r²SCAN+rVV10 on rev-vdW-DF2 geometries run on bare tetragonal SrTiO3(001), SrO-ended, ordered monolayer of the amine C18H39N (R-NH2 → RNH2*, R = octadecyl), 4.95 molecules per nm², 3 per cell (remark: not checked against measurements) finished: per-molecule reaction energy ΔE_r (from the uncoated surface and gaseous reactant, ΔE_r < 0 favorable) = -2.28 eV
rev-vdW-DF2 run on bare Ta(110) surface, ordered monolayer of the carboxylic acid C19H38O2 (R-COOH → RCOO* + ½ H2, R = octadecyl), 3.72 molecules per nm², 2 per cell (remark: not checked against measurements; a carboxylate has bent over, and binds through its carbon too) finished: per-molecule reaction energy ΔE_r (from the uncoated surface and gaseous reactant, ΔE_r < 0 favorable) = -4.99 eV, reaction energy per unit area relative to the uncoated surface and gas-phase molecules (negative = favorable) = -18.6 eV/nm²
BEEF-vdW on rev-vdW-DF2 geometries run on bare Ir(111) surface, ordered monolayer of C6H6O (R-OH → RO* + ½ H2, R = phenyl), 4.49 molecules per nm², 2 per cell (remark: not checked against measurements; a thicker slab probably binds a little more strongly) finished: per-molecule reaction energy ΔE_r (from the uncoated surface and gaseous reactant, ΔE_r < 0 favorable) = 0.19 eV
rev-vdW-DF2 run on uncoated rutile-phase TiO2(110), ordered monolayer of the thiol C6HF5S (R-SH → RS* + H*, R = pentafluorophenyl, H* on a surface anion), 2.09 molecules per nm², 2 per cell (remark: not checked against measurements; sensitive to the slab's thickness) finished: per-molecule reaction energy ΔE_r (from the uncoated surface and gaseous reactant, ΔE_r < 0 favorable) = -1.29 eV, reaction energy per unit area relative to the uncoated surface and gas-phase molecules (negative = favorable) = -2.7 eV/nm²
BEEF-vdW on rev-vdW-DF2 geometries run on bare Pt(111) surface, ordered monolayer of the carboxylic acid C7HF5O2 (R-COOH → RCOO* + ½ H2, R = pentafluorophenyl), 3 molecules per nm², 1 per cell (remark: not checked against measurements) finished: per-molecule reaction energy ΔE_r (from the uncoated surface and gaseous reactant, ΔE_r < 0 favorable) = -0.23 eV, WF of the uncoated surface = 5.92 eV
rev-vdW-DF2 run on bare (10-10) surface of AlN, ordered monolayer of the amine C6H7N (R-NH2 → RNH2*, R = phenyl), 2.59 molecules per nm², 2 per cell (remark: not checked against measurements; protons moved, so the layer isn't quite the equation's product) finished: per-molecule reaction energy ΔE_r (from the uncoated surface and gaseous reactant, ΔE_r < 0 favorable) = -3.11 eV, reaction energy per unit area relative to the uncoated surface and gas-phase molecules (negative = favorable) = -8.1 eV/nm²
r²SCAN+rVV10 on rev-vdW-DF2 geometries run on bare (001) surface of the monoclinic polymorph of ZrO2, ordered monolayer of the alcohol C12H26O (R-OH → RO* + H*, R = dodecyl, H* on a surface anion), 3.73 molecules per nm², 1 per cell (remark: not checked against measurements; the surface may rebuild to a lower form) finished: per-molecule reaction energy ΔE_r (from the uncoated surface and gaseous reactant, ΔE_r < 0 favorable) = -3.11 eV
BEEF-vdW on rev-vdW-DF2 geometries run on bare Al(111) surface, ordered monolayer of the phosphonic acid C12H24F3O3P (R-PO(OH)2 → RPO3H* + ½ H2, R = 12,12,12-trifluorododecyl), 4.84 molecules per nm², 1 per cell (remark: not checked against measurements; a thicker slab binds a little more weakly) finished: per-molecule reaction energy ΔE_r (from the uncoated surface and gaseous reactant, ΔE_r < 0 favorable) = -2.76 eV